Computed values

- DyCo2Si2 [I4/mmm]: HISS density of states within about 0.2 eV of the Fermi level 0.202 states/eV per atom, spin polarisation near the Fermi level -1.64 %, largest spin moment on one atom 5.040 μB
- Ca2Pd3Sb2 [C2/m]: optB88-vdW density of states within about 0.2 eV of the Fermi level 0.421 states/eV per atom
- Nb2W3Mo4 [P-3m1], (0001) surface, 16.6 Å film: mBEEF density of states within about 0.2 eV of the Fermi level 0.611 states/eV per atom
- Mg3NiIn3Ge2 [P-62m]: r2SCAN+rVV10 density of states within about 0.2 eV of the Fermi level 0.210 states/eV per atom
- ScAu2Si(001) surface [Cmcm], film thickness 10.4 Å: hybrid DFT (HSE06) density of states within about 0.2 eV of the Fermi level 0.399 states/eV per atom
- CoPtNiSi3(11-20) surface [R3m], film thickness 5.6 Å: r2SCAN+rVV10 (remark: doubtful: the cells may differ in a second way, such as a distortion that only some of them made, so their differences needn't come from the stated change) density of states within about 0.2 eV of the Fermi level 0.590 states/eV per atom
- Hf2CrIn [P4/mmm], (110) surface, 4.6 Å film: DFT (PBEsol) (remark: doubtful) density of states within about 0.2 eV of the Fermi level 1.003 states/eV per atom
- SrCaInN(110) surface [Cmcm], film thickness 10.6 Å: DFT (PBEsol) density of states within about 0.2 eV of the Fermi level 0.355 states/eV per atom
- NbW2Mo(110) surface [F-43m], film thickness 9.0 Å: DFT (r2SCAN) (remark: doubtful) density of states within about 0.2 eV of the Fermi level 0.638 states/eV per atom
- Zr2SSeTe2 [Pm], sheet, 1 layer thick: DFT (LDA) density of states within about 0.2 eV of the Fermi level 0.208 states/eV per atom
- Au2Zn3 [P-3m1]: PBEsol+D3(BJ) density of states within about 0.2 eV of the Fermi level 0.309 states/eV per atom
- LaRu2B2(010) surface [Fddd], film thickness 6.8 Å: hybrid DFT (HSE06) density of states within about 0.2 eV of the Fermi level 0.486 states/eV per atom
- LaPtPdIn(11-20) surface [P-6m2], film thickness 11.5 Å: DFT (r2SCAN) (remark: doubtful) density of states within about 0.2 eV of the Fermi level 0.473 states/eV per atom
- CoAuSn4, (10-10) film, ~8 Å thick ({211} of the parent cubic lattice), outermost Sn replaced by In: HSE12s (remark: doubtful: a label or description may not fit the structure that was computed) density of states within about 0.2 eV of the Fermi level 0.490 states/eV per atom
- Cu2HgGeSe2Te2 [Fmm2]: DFT (LDA) density of states within about 0.2 eV of the Fermi level 0.089 states/eV per atom
- HfTaAu(100) surface [P4/nmm], film thickness 10.3 Å: DFT (PBEsol) density of states within about 0.2 eV of the Fermi level 0.847 states/eV per atom
- MnNi2(001) surface [I41/amd], film thickness 10.8 Å: DFT (r2SCAN) density of states within about 0.2 eV of the Fermi level 0.666 states/eV per atom, largest spin moment on one atom 4.033 μB
- Rh3Cu(11-20) surface [P-6m2], film thickness 5.3 Å: HSE12 density of states within about 0.2 eV of the Fermi level 0.550 states/eV per atom
- ScZr2Rh4Zn [R-3m]: vdW-DF-cx density of states within about 0.2 eV of the Fermi level 0.639 states/eV per atom
- YZrBi [I4/mmm]: DFT (PBEsol) density of states within about 0.2 eV of the Fermi level 0.932 states/eV per atom, shear modulus (Hill average) 39.37 GPa, Young's modulus (Hill average) 101.5 GPa, elastic constant C11 112.7 GPa, elastic constant C12 74.04 GPa, elastic constant C13 48.98 GPa
- CaInF6(001) surface [Fm-3m], film thickness 17.2 Å: DFT (PBEsol) density of states within about 0.2 eV of the Fermi level 1.924 states/eV per atom
- Mg2Rh3In [P4/mmm]: rev-vdW-DF2 density of states within about 0.2 eV of the Fermi level 0.497 states/eV per atom
- ZrBi [P4/nmm], (100) surface, 11.9 Å film: DFT (LDA) density of states within about 0.2 eV of the Fermi level 0.660 states/eV per atom
- Ba3Au4Cu2(001) surface [C2/m], film thickness 8.7 Å: DFT (r2SCAN) (remark: doubtful) density of states within about 0.2 eV of the Fermi level 0.320 states/eV per atom
- Co2PdNi2 [I4/mmm], (110) surface, 7.2 Å film: hybrid DFT (HSE06) (remark: doubtful: the cells may be in different spin or electronic states, so their differences needn't come from the stated change) density of states within about 0.2 eV of the Fermi level 0.223 states/eV per atom, spin polarisation near the Fermi level -11.86 %, largest spin moment on one atom 2.286 μB
- rock-salt CrN(001) surface [Fm-3m], film thickness 18.2 Å: DFT (PBEsol) (remark: not the ground state; doubtful: the cell isn't fully relaxed) density of states within about 0.2 eV of the Fermi level 0.936 states/eV per atom, spin polarisation near the Fermi level 37.57 %, largest spin moment on one atom 2.072 μB
- ScAs, (001) film, thickness ~14 Å, Lu replacing the outermost Sc atoms: N12-SX density of states within about 0.2 eV of the Fermi level 0.083 states/eV per atom
- LaNi2BiAs(100) surface [P4/nmm], film thickness 8.8 Å: DFT (LDA) (remark: doubtful: the cells may differ in a second way, such as a distortion that only some of them made, so their differences needn't come from the stated change) density of states within about 0.2 eV of the Fermi level 0.710 states/eV per atom
- Sc6In2O [Fm-3m], (111) surface, 10.3 Å film: DFT (LDA) density of states within about 0.2 eV of the Fermi level 1.333 states/eV per atom
- Sc2RuIn(110) surface [P4/mmm], film thickness 6.9 Å: DFT (r2SCAN) density of states within about 0.2 eV of the Fermi level 0.838 states/eV per atom
- Sc3As2S, (10-10) film, about 10 Å thick ({211} on the underlying cubic axes), with Bi for the outermost Sc: DFT (r2SCAN) density of states within about 0.2 eV of the Fermi level 0.248 states/eV per atom
- CoCu2 [P-6m2], (11-20) surface, 7.4 Å film: hybrid DFT (HSE06) density of states within about 0.2 eV of the Fermi level 0.282 states/eV per atom, largest spin moment on one atom 2.165 μB